Computed values

Task: estimate the PET-MAD, anharmonic (SCPH), on a structure that the potential relaxed and DFT didn't result for LiLaPo2 (space group R-3m) (temperature: 300).
Answer: static ω_min in the supercell (SCPH, ML potential, T = 300 K) 10 1/cm, SCPH static frequency of the lowest cell-doubling phonon at 300 K with an MLIP 15 1/cm, anharmonicity measure σ^A at 300 K (SCPH, MLIP) 0.40, vibrational free energy at 300 K from SCPH with a machine-learned potential -70.5 meV per atom and dynamical stabilization temperature (SCPH, machine-learned potential) 0.0 K

Q: What does PET-OMAD, anharmonic (SCPH) (on a structure that the potential relaxed and DFT didn't) give for CdSnTe₄Tl₂ (space group I4̄2m) (temperature: 300)?
A: The static ω_min in the supercell (SCPH, ML potential, T = 300 K) is 18 1/cm, the SCPH static frequency of the lowest cell-doubling phonon at 300 K with an MLIP is 19 1/cm, the lowest static optical phonon frequency at Γ, if that mode is polar (SCPH, ML potential, 300 K) is 26 1/cm, the anharmonicity measure σ^A at 300 K (SCPH, MLIP) is 0.30, the vibrational free energy at 300 K from SCPH with a machine-learned potential is -89.5 meV per atom and the dynamical stabilization temperature (SCPH, machine-learned potential) is 0.0 K.

Task: estimate the PET-OMat, anharmonic (SCPH), on a structure that the potential relaxed and DFT didn't result for Ca₃OSn (space group P6₃/mmc) (temperature: 300).
Answer: static ω_min in the supercell (SCPH, ML potential, T = 300 K) 33 1/cm, SCPH static frequency of the lowest cell-doubling phonon at 300 K with an MLIP 42 1/cm, lattice anharmonicity σ for thermal plus zero-point displacements at 300 K by SCPH with a machine-learning force field 0.24, vibrational free energy at 300 K from SCPH with a machine-learned potential -16.6 meV per atom and dynamical stabilization temperature (SCPH, machine-learned potential) 0.0 K